hydroxylated monoclinic HfO2(-111), with 2.3 terminal OH and 2.3 bridging OH per nm², reaction MoO2Cl2 → MoO2Cl* + Cl* at a full inhibitor layer of butanethiol (bound by BuSH + OH* → C4H9S* + H2O; 3.8 per nm²), less one molecule per cell,, 1.31 nm² cell
functional: HSE06-D3(BJ)//r²SCAN+rVV10
remark: not checked against measurements; in the adsorbed product the ligand only bridges to the surface
reaction energy to the adsorbed products, relative to the separated reactants: -1.97 eV

bare TiN(100), reaction [C2H5O]* + MoF6 → F* + [C2H5O]MoF5 at a full inhibitor layer of ethanol (bound by EtOH → C2H5O* + ½ H2; 6.7 per nm²), 1.78 nm² cell
functional: r²SCAN+rVV10
remark: not checked against measurements; from a constrained structure, not a true saddle; the top may be a constrained point on the way into the layer
apparent activation energy relative to the separated reactants: -0.50 eV

amorphous SiO2 with 4.1 × 10¹⁴ F atoms/cm², reaction F* + Hf(MeCp)2Me(OMe) → OMe* + Hf(MeCp)2MeF (Hf(MeCp)2Me(OMe) = methoxo(methyl)bis(methylcyclopentadienyl)hafnium), 1.45 nm² cell
functional: r²SCAN+rVV10
remark: this method missed its lab check on barriers; a higher saddle may lie on the way; an unconfirmed saddle; one patch of a glass that a learned potential made; the slab has a lower form
apparent activation energy relative to the separated reactants: -0.26 eV

clean W(110), ZrCl4 adsorbed on a full inhibitor layer of butanethiol (bound by BuSH → C4H9S* + ½ H2; 6.1 per nm²), less one molecule per cell,, 1.48 nm² cell
functional: r²SCAN+rVV10
remark: not checked against measurements; it binds more strongly between the inhibitors; the reference layer relaxed to a lower form
molecular adsorption energy (negative if bound): -0.52 eV

clean Ru(0001), reaction [C4H9S]* + CoCp2 → C5H5* + [C4H9S]Co(C5H5) (CoCp2 = bis(cyclopentadienyl)cobalt) at a full inhibitor layer of butanethiol (bound by BuSH → C4H9S* + ½ H2; 5.7 per nm²), less one molecule per cell,, 1.57 nm² cell, gas at 10 Pa
functional: transition-state theory on r²SCAN+rVV10
remark: not checked against measurements; from a constrained structure, not a true saddle; the separated products may be too high; the true top may be higher; with estimated vibrations
log10 of the net rate per site in s⁻¹ at 150 °C, for this reaction in the absence of competing ones: -17.1
log10 of the net rate per site in s⁻¹ at 250 °C, for this reaction in the absence of competing ones: -14.0
log10 of the net rate per site in s⁻¹ at 350 °C, for this reaction in the absence of competing ones: -11.9